| Formula | Space group | Case | Method | Remark | ΔE_sub [eV] |
|---|---|---|---|---|---|
| Ta3GeN | Cmcm | Bi substituting for Ge, 1 in 6 | PBEsol | - | 2.92 |
| In3Ga3As2Sb4 | Pmm2 | Ge substituting for Ga (site 1 of 3), 1 in 6 | r2SCAN | doubtful | 1.05 |
| Cu9Zn2Ge | P4/mmm | Al substituting for Zn, 1 in 8 | PBEsol | - | -0.51 |
| orthorhombic AgCu4Ni8Sn3 | Pmmm | Co atom occupying a Ni lattice site (next to 2 Ag, 4 Cu, 4 Ni and 2 Sn), 1 in 16 | PET-OMat-S (machine-learned potential) | - | 0.55 |
| orthorhombic Au7CuIn2Sb2 | Fmmm | Zn atom occupying an Au lattice site (6-fold site), 1 in 14 | optPBE-vdW | doubtful | 0.39 |
| tetragonal ordered Hf0.5Zr0.5O2 | I4_1md | Ti atom occupying a Hf lattice site, 1 in 4 | HSE06 | doubtful | 1.45 |
| PdNi2Se2 | C2/m | Mg substituting for Ni, 1 in 16 | HSE06 | doubtful: it includes the strain energy of another functional's geometry | -1.25 |
| NbVO5 | Pnma | Bi substituting for Nb, 1 in 4 | HSE06 | - | 7.99 |
| cubic CoMo3 | Pm-3n | Fe atom occupying a Co lattice site, 1 in 8 | r2SCAN | doubtful: it includes the strain energy of another functional's geometry | -0.02 |
| L21 AlPd2Sc | - | Si atom occupying an Al lattice site, 1 in 8 | PBEsol | - | 0.40 |
| TlSe-type In0.5Ga0.5Te | - | Cd atom occupying an In lattice site, 1 in 8 | optB86b-vdW | doubtful: it includes the strain energy of another functional's geometry | 0.51 |
| Ti5V7 | P-3m1 | Ta substituting for Ti (next to 6 V), 1 in 15 | PET-OMat-S (machine-learned potential) | - | -0.20 |
| SrSn5Te6 | C2/m | Al substituting for Sn (site 3 of 3), 1 in 15 | SevenNet-0 (machine-learned potential) | - | 0.28 |
| monoclinic MgRu5Y6 | C2/m | Fe atom occupying a Ru lattice site (site 3 of 3), 1 in 10 | r2SCAN | doubtful | 1.06 |
| kotoite-type B2Mn3O6 | - | F atom occupying an O lattice site (site 2 of 2), 1 in 24 | r2SCAN | not the ground state | 1.87 |
| orthorhombic CoGeNi3Si3 | Pmm2 | Ag atom occupying a Ni lattice site (10-fold site), 1 in 12 | r2SCAN+rVV10 | - | 2.29 |